Computed values

| compound | space group | system | method | remark | result |
|---|---|---|---|---|---|
| Fe1 Pt1 Te4 | P2/m | - | TM | - | magnetization M 0.13 μB/atom |
| C1 N4 Nb3 Ti2 | P6̄m2 | neutral titanium vacancy, 40-atom supercell, elemental reference states | SG4 | doubtful: it includes the strain energy of another functional's geometry | formation energy E_f 3.97 eV |
| Ge7 Sn5 | P3 | manganese at the tin position (next to 1 Ge and 3 Sn), 1 out of 15 | revTPSS | - | N(E) within ~0.4 eV of E_F 0.177 states/eV per atom; spin polarization P close to the Fermi level 11.79 %; net magnetic moment of the simulation cell (spin only) 4.006 Bohr magnetons; largest local magnetic moment (spin contribution) 3.746 Bohr magnetons |
| Al1 Ga2 Sb3(101̄0) slab | P6₃mc | 11.2 Å thick film | DFT (r2SCAN) | - | calculated electronic band gap 0.74 eV |
| A15 Nb3Sn | Pm-3n | Pd substituting for Sn, 1 in 8 | DFT (r2SCAN) | - | lattice parameter a 5.287 Å; ⟨d_NN⟩ (dopant site, 12-fold coordination) 2.930 Å; change in average atomic volume -0.961 % |
| C1 Mo2 N1 Ta2(101̄0) slab | P3̄m1 | 13.4 Å thick film | optB88-vdW | - | N(E) within ~0.2 eV of E_F 0.708 states/eV per atom |
| magnesium orthogermanate (Mg₂GeO₄) | Fddd | (0 0 1) surface plane, 5.4 Å thick film | r2SCAN+D3(BJ)-ATM | - | surface energy γ 1.20 J m-2 |
| C1 Ge2 Si2 | Imm2 | - | optPBE-vdW | - | N(E) within ~0.4 eV of E_F 0.097 states/eV per atom |
| Ga5 Sc1 Zn1 | P4/mmm | neutral gallium-on-zinc antisite defect, cell size N_atoms = 28 | DFT-PBEsol | - | N(E) within ~0.4 eV of E_F 0.366 states/eV per atom |
| Ge3 Ru4 V1 | I4/mmm | - | DFT-PBEsol | - | B_0 248 GPa |
| Ga2 S1 Te1 | - | neutral gallium vacancy (next to 1 Ga, 2 S and 1 Te) in a sheet, cell size N_atoms = 32 | HISS | - | calculated largest energy gap near the Fermi level 2.198 eV; net magnetic moment of the simulation cell (spin only) 1 Bohr magnetons; largest local magnetic moment (spin contribution) 0.127 Bohr magnetons |
| Al1 Sc3 Zn8 | R3m | tin at the aluminum position, 1 out of 4 | r2SCAN+SOC | doubtful: it includes the strain energy of another functional's geometry | substitution energy E_sub 0.35 eV |
| Mg2Cd4S3Se3 | P2/m | As substituting for Se (next to 2 Cd and 4 Mg), 1 in 6 | DFT (r2SCAN) | - | lattice parameter a 6.701 Å; cell length b 3.897 Å; cell parameter along the c axis 9.593 Å; ⟨d_NN⟩ (dopant site, 6-fold coordination) 2.704 Å; change in average atomic volume -0.067 % |
| Ga1 Li2 Rh1 | F4̄3m | neutral rhodium vacancy, 32-atom supercell, elemental reference states | DFT-PBEsol | - | formation energy E_f 1.18 eV |
| SrGaBi | Pnma | (100) surface, 12.5 Å film | DFT (r2SCAN) | - | mean nearest-neighbour (NN) spacing 2.958 Å; vertical distance between the film's topmost and bottommost nuclei 11.92 Å; shortest interatomic contact 2.713 Å |
| InGa3As4 | P3m1 | Si substituting for In, 1 in 4 | DFT-PBEsol | doubtful | substitution energy E_sub 0.63 eV |
| copper(III) oxide (Cu₂O₃) | Fdd2 | (0 1 0) surface plane, 14.9 Å thick film | r2SCAN+D3(BJ) | - | electron affinity χ 6.78 eV |
| Cd2 Eu1 Sb2(0001) slab | P3̄m1 | 22.3 Å thick film | DFT (r2SCAN) | - | work function φ 3.69 eV |
| Au5 Cu1(0 1 0) slab | Cmmm | 12.2 Å thick film | HSE12s | - | work function φ 4.79 eV |
| Ge1 O8 Si1 Sn2 | P2/m | - | hybrid DFT (HSE06) | - | calculated largest energy gap near the Fermi level 3.355 eV; calculated energy gap between occupied and unoccupied states 3.355 eV |
| Ba1 La1 N1 O1 | R3m | - | DFT-PBEsol | without LO-TO splitting | highest phonon wavenumber at q = 0 (without LO–TO splitting) 443 cm-1 |
| Hg1 S2 Zn1 | Pm | - | DFT (r2SCAN) | - | lattice parameter a 6.915 Å; cell length b 3.977 Å; cell parameter along the c axis 9.879 Å |
| B2 Fe5 Hf1 | Immm | nickel at the iron position (9-fold site), 1 out of 15 | DFT (r2SCAN) | - | lattice parameter a 3.212 Å; cell length b 6.538 Å; cell parameter along the c axis 8.380 Å; ⟨d_NN⟩ (dopant site, 9-fold coordination) 2.363 Å; change in average atomic volume -0.413 % |
| SrZn2AlSi | I4mm | neutral Al vacancy, 25-atom cell, from the pure elements | OFR2 | doubtful: it includes the strain energy of another functional's geometry | formation energy E_f 1.41 eV |